## palladium incorporated at one Si lattice site 0.5 Å beneath the Si-terminated (112) surface of MoSi2 (tetragonal)
rev-vdW-DF2 results
remark: this method missed its lab check on pure metals
E_sub (Pd replacing Si, solid Pd and Si as references): -0.11 eV
solute segregation energy (zero at the corresponding site 4.4 Å deep, negative where this site is more stable): -2.28 eV

## single Mg-for-W substitution in the uppermost atomic plane of W(100)
r²SCAN+rVV10 on rescaled rev-vdW-DF2 geometries results
remark: the same calculation in rev-vdW-DF2 missed its lab check on pure metals
E_sub (Mg replacing W, solid Mg and W as references): -1.56 eV
solute segregation energy (zero at the corresponding site 4.6 Å deep, negative where this site is more stable): -3.33 eV

## single I dopant replacing a host atom 1.8 Å under the Rh(100) surface
BEEF-vdW on rescaled rev-vdW-DF2 geometries results
remark: the same calculation in rev-vdW-DF2 missed its lab check on pure metals; metastable, as the impurity lies over 1 eV lower away from the site
incorporation energy of I in place of Rh (I supplied by gaseous HI minus ½ H2, displaced atom going to crystalline Rh): 1.94 eV
solute segregation energy (zero at the corresponding site 3.7 Å deep, negative where this site is more stable): -0.29 eV

## W substituting for one Nb atom at a depth of 0.7 Å in Si-terminated NbSi2(10-12)
r²SCAN+rVV10 on rescaled rev-vdW-DF2 geometries results
remark: the same calculation in rev-vdW-DF2 missed its lab check on pure metals
E_sub (W replacing Nb, solid W and Nb as references): 0.65 eV
solute segregation energy (zero at the corresponding site 4.1 Å deep, negative where this site is more stable): -0.14 eV

## Br substituting for one Si atom at a depth of 1.5 Å in Si-terminated IrSi(011), axes b < a < c
rev-vdW-DF2 results
remark: this method missed its lab check on pure metals; metastable, as the impurity lies over 1 eV lower away from the site
incorporation energy of Br in place of Si (Br supplied by gaseous HBr minus ½ H2, displaced atom going to crystalline Si): 3.75 eV

## Ti in place of one Co atom 0.9 Å below the Co/Si-terminated CoSi(100) surface
RPBE on rescaled rev-vdW-DF2 geometries results
remark: the same calculation in rev-vdW-DF2 missed its lab check on pure metals; the clean slab may be magnetic
substitution energy of Ti for Co relative to solid Ti and ferromagnetic bulk Co: 0.13 eV

## Li on Ta's site in amorphous Ru50Ta50, mean over sites
DFT-r2SCAN results
remark: not checked against measurements; a learned potential made the glass; only 2 sites gave a value
substitutional energy with respect to bulk lithium and bulk tantalum: 1.12 eV

## Ga in place of one Ru atom in the top plane of the Ru(10-10) surface
BEEF-vdW on rescaled rev-vdW-DF2 geometries results
remark: the same calculation in rev-vdW-DF2 missed its lab check on pure metals
substitutional impurity formation energy (μ_Ga set by gaseous GaH3 minus 3/2 H2, μ_Ru by bulk solid Ru): -3.00 eV
solute segregation energy (zero at the corresponding site 4.6 Å deep, negative where this site is more stable): -1.59 eV